Computed values

r²SCAN gives Dy2Ni2Sn [P4/mbm] an average net Bader charge per Dy atom of 1.44 e, an average net Bader charge per Ni atom of -1.02 e and an average net Bader charge per Sn atom of -0.83 e. r²SCAN predicts that CaRh4In8 [I4/mmm] has a R at λ = 450 nm of 39 %, a R at λ = 550 nm of 45 %, a R at λ = 633 nm of 54 % and a R at λ = 650 nm of 55 %. r²SCAN predicts that Tb2Mg3Ni2 [Cmmm] has a bare conduction-electron plasma energy Ep of 4.33 eV, a minimum unscreened plasma energy over polarizations of 3.70 eV, a lowest plasmon frequency of 12.13 eV, a Q_LSP (−ε′/ε″) at 633 nm of 0.58, a solar absorptance of an opaque sample of 33 % and a luminous transmittance of a 10 nm thick film of 25 %. r²SCAN predicts that SmCrB4 [Pbam] has an average net Bader charge per Sm atom of 1.61 e, an average net Bader charge per Cr atom of 0.90 e and an average net Bader charge per B atom of -0.63 e.